Calculated properties

GGA-PBE run on HfTi2Si2 in I4/mmm, biaxially strained by -1.2% in the (110) plane finished: density of states within about 0.2 eV of the Fermi level = 0.683 states/eV per atom, energy relative to the unstrained cell = 4.406 meV/atom, mean in-plane stress, positive in tension = -3.485 GPa
GGA-PBEsol run on WO3 in Pm-3m, -1% biaxial strain in the (110) plane finished: density = 7.057 g/cm³, mean distance to the nearest neighbour = 1.894 Å, shortest distance from W to its first shell of neighbours = 1.885 Å, longest distance from W to its first shell of neighbours = 1.902 Å, strain normal to the (110) plane = 0.788 %; vs measured: unstrained WO3 (P21/c): density = 7.16 g/cm³ (crystalline, approximate)
GGA-PBE run on NiIrZnSi in F-43m, at 6 GPa (remark: without LO-TO splitting) finished: top optical phonon = 280 cm-1
PET-OMat-S (machine-learned potential) run on BaPbHfZrO6 in Pmmm, +1.5% biaxial strain in the (001) plane finished: volume = 15.0 Å³/atom
optB88-vdW run on Sn2SSe3 in P-3m1, keeping the W2SSe3 lattice (remark: doubtful) finished: density of states within about 0.4 eV of the Fermi level = 0.624 states/eV per atom
HSE06@PBE run on PbMg2SeTe2 in Cm, on the lattice of PbCd2SeTe2 finished: computed smallest direct gap = 2.103 eV
GFN1-xTB (tight binding) run on TiSi3C4 in P-4m2 finished: hole mass (harmonic mean over directions) = 1.224 m_e, shear modulus (Hill average) = 85.69 GPa, Young's modulus (Hill average) = 222.7 GPa, elastic constant C11 = 362.7 GPa, elastic constant C12 = 75.33 GPa
HSE06@PBE run on LaYAl2O6 in R32, biaxially strained by -1.2% in the (0001) plane finished: computed band gap = 6.58 eV